Computed values

hydroxylated α-cristobalite SiO2(101) (single silanols, 4.9 OH/nm²), band of the rock of CH3 bonded to C (mixed with the C-C stretch of CH2 bonded to C and Si; wag of CH2 bonded to C and Si; one mode per cell) at the reacting site after the step O-H* + Si(nPr)Cl3 → O-Si(nPr)Cl2* + HCl, lateral cell size 1.6 nm² / r²SCAN+rVV10 (remark: the product may have lower forms) / weight of the assigned motion in the band 39 %
amorphous 3:1:2 indium-gallium-zinc oxide, O atom (bonded to 3 In and 1 Ga; 2.91 Å from the defect) at interstitial H (charge -1; as H on metal; nearest metals Ga at 1.7 Å, In at 1.9 Å, In at 2.3 Å, Zn at 3.2 Å and Ga at 3.5 Å) / HSE06 on r²SCAN geometries (remark: such values missed their lab check; a learned potential made the glass; usually not the lowest form at this charge; the sign means little, as η is near 1) / C_Q (e²qQ/h) of ¹⁷O -2.78 MHz